HSE06 predicts that AgBe2AlTe4 (space group Pmn2_1, No. 31) (carriers: holes) has a hole mass in HSE06, in the lightest direction of 0.26 mₑ, a hole mass in HSE06, in the heaviest direction of 0.91 mₑ, an assured density-of-states mass of the holes in HSE06 of 0.46 mₑ, a complexity factor of the holes in HSE06 of 1.0, an assured complexity factor of the holes in HSE06 of 1.0 and a least vertical distance from the holes' band to the next, near its edge, in HSE06 of 0.12 eV.
HSE06 predicts that BaIn2Te4 (space group Cccm) (carriers: holes) has a hole mass in HSE06, in the lightest direction of 0.22 mₑ, a hole mass in HSE06, in the heaviest direction of 1.48 mₑ, an assured density-of-states mass of the holes in HSE06 of 0.52 mₑ, a complexity factor of the holes in HSE06 of 1.3, an assured complexity factor of the holes in HSE06 of 1.3 and a least vertical distance from the holes' band to the next, near its edge, in HSE06 of 0.16 eV.
HSE06 gives CdZnBe2Te4 (space group Pc, No. 7) (carriers: holes) a hole mass in HSE06, in the lightest direction of 0.35 mₑ, a hole mass in HSE06, in the heaviest direction of 0.96 mₑ, an assured density-of-states mass of the holes in HSE06 of 0.43 mₑ, a complexity factor of the holes in HSE06 of 0.9, an assured complexity factor of the holes in HSE06 of 0.9 and a least vertical distance from the holes' band to the next, near its edge, in HSE06 of 0.07 eV.
HSE06 gives ZnHfN2 (space group P3m1, No. 156) (carriers: holes) a hole mass in HSE06, in the lightest direction of 0.45 mₑ, a hole mass in HSE06, in the heaviest direction of 1.62 mₑ, an assured density-of-states mass of the holes in HSE06 of 0.61 mₑ, a complexity factor of the holes in HSE06 of 1.1, an assured complexity factor of the holes in HSE06 of 1.1 and a least vertical distance from the holes' band to the next, near its edge, in HSE06 of 0.09 eV.
HSE06 predicts that TlInS2 (space group C2/c) (carriers: holes) has a hole mass in HSE06, in the lightest direction of 0.27 mₑ, a hole mass in HSE06, in the heaviest direction of 0.76 mₑ, an assured density-of-states mass of the holes in HSE06 of 0.50 mₑ, a complexity factor of the holes in HSE06 of 1.1, an assured complexity factor of the holes in HSE06 of 1.1 and a least vertical distance from the holes' band to the next, near its edge, in HSE06 of 0.36 eV.
HSE06 gives Ag2Al4AsPS4 (space group Pmc2_1, No. 26) (carriers: holes) a hole mass in HSE06, in the lightest direction of 0.23 mₑ, an assured density-of-states mass of the holes in HSE06 of 1.17 mₑ, a complexity factor of the holes in HSE06 of 2.8, an assured complexity factor of the holes in HSE06 of 2.8 and a least vertical distance from the holes' band to the next, near its edge, in HSE06 of 0.04 eV.
HSE06 predicts that ZnBe3Se4 (space group Pmn2_1, No. 31) (carriers: holes) has a hole mass in HSE06, in the lightest direction of 0.42 mₑ, a hole mass in HSE06, in the heaviest direction of 1.19 mₑ, an assured density-of-states mass of the holes in HSE06 of 0.59 mₑ, a complexity factor of the holes in HSE06 of 0.9, an assured complexity factor of the holes in HSE06 of 0.9 and a least vertical distance from the holes' band to the next, near its edge, in HSE06 of 0.08 eV.
HSE06 predicts that SrCa2Pb4S7 (space group C2/m, No. 12) (carriers: holes) has a hole mass in HSE06, in the lightest direction of 0.27 mₑ, a hole mass in HSE06, in the heaviest direction of 3.17 mₑ, an assured density-of-states mass of the holes in HSE06 of 0.86 mₑ, a complexity factor of the holes in HSE06 of 2.7, an assured complexity factor of the holes in HSE06 of 2.7 and a least vertical distance from the holes' band to the next, near its edge, in HSE06 of 0.06 eV.
HSE06 predicts that Be2SeS (space group P63mc) (carriers: holes) has a hole mass in HSE06, in the lightest direction of 0.37 mₑ, a hole mass in HSE06, in the heaviest direction of 1.53 mₑ, an assured density-of-states mass of the holes in HSE06 of 0.54 mₑ, a complexity factor of the holes in HSE06 of 1.1, an assured complexity factor of the holes in HSE06 of 1.1 and a least vertical distance from the holes' band to the next, near its edge, in HSE06 of 0.14 eV.
HSE06 predicts that Mg2Be6Te3Se5 (space group Pm) (carriers: holes) has a hole mass in HSE06, in the lightest direction of 0.33 mₑ, a hole mass in HSE06, in the heaviest direction of 1.29 mₑ, an assured density-of-states mass of the holes in HSE06 of 0.55 mₑ, a complexity factor of the holes in HSE06 of 1.0, an assured complexity factor of the holes in HSE06 of 1.0 and a least vertical distance from the holes' band to the next, near its edge, in HSE06 of 0.12 eV.
HSE06 gives As2Se3 (space group P2_1/c, No. 14) (carriers: holes) a hole mass in HSE06, in the lightest direction of 0.27 mₑ, a hole mass in HSE06, in the heaviest direction of 1.72 mₑ, an assured density-of-states mass of the holes in HSE06 of 1.49 mₑ, a complexity factor of the holes in HSE06 of 4.2, an assured complexity factor of the holes in HSE06 of 4.2 and a least vertical distance from the holes' band to the next, near its edge, in HSE06 of 0.26 eV.
HSE06 predicts that CdBeSeS (space group Cc, No. 9) (carriers: holes) has a hole mass in HSE06, in the lightest direction of 0.22 mₑ, a hole mass in HSE06, in the heaviest direction of 1.87 mₑ, an assured density-of-states mass of the holes in HSE06 of 0.65 mₑ, a complexity factor of the holes in HSE06 of 1.5, an assured complexity factor of the holes in HSE06 of 1.5 and a least vertical distance from the holes' band to the next, near its edge, in HSE06 of 0.17 eV.
HSE06 gives Zn2Al2Te5 (space group C2, No. 5) (carriers: holes) a hole mass in HSE06, in the lightest direction of 0.24 mₑ, a hole mass in HSE06, in the heaviest direction of 1.29 mₑ, an assured density-of-states mass of the holes in HSE06 of 0.48 mₑ, a complexity factor of the holes in HSE06 of 1.2, an assured complexity factor of the holes in HSE06 of 1.2 and a least vertical distance from the holes' band to the next, near its edge, in HSE06 of 0.09 eV.
HSE06 predicts that CH3NH3TlGe2Cl6 (space group P1, No. 1) (carriers: holes) has a hole mass in HSE06, in the lightest direction of 0.41 mₑ, a hole mass in HSE06, in the heaviest direction of 0.79 mₑ, an assured density-of-states mass of the holes in HSE06 of 0.55 mₑ, a complexity factor of the holes in HSE06 of 1.0, an assured complexity factor of the holes in HSE06 of 1.0 and a least vertical distance from the holes' band to the next, near its edge, in HSE06 of 1.07 eV.
HSE06 gives Ag2Al6AsP3S4 (space group Pm, No. 6) (carriers: holes) a hole mass in HSE06, in the lightest direction of 0.22 mₑ, a hole mass in HSE06, in the heaviest direction of 5.82 mₑ, an assured density-of-states mass of the holes in HSE06 of 0.96 mₑ, a complexity factor of the holes in HSE06 of 2.3, an assured complexity factor of the holes in HSE06 of 2.3 and a least vertical distance from the holes' band to the next, near its edge, in HSE06 of 0.15 eV.
HSE06 predicts that Mg4InPTe4 (space group P2_1, No. 4) (carriers: holes) has a hole mass in HSE06, in the lightest direction of 0.81 mₑ, a hole mass in HSE06, in the heaviest direction of 0.92 mₑ, an assured density-of-states mass of the holes in HSE06 of 0.99 mₑ, a complexity factor of the holes in HSE06 of 1.2, an assured complexity factor of the holes in HSE06 of 1.2 and a least vertical distance from the holes' band to the next, near its edge, in HSE06 of 0.02 eV.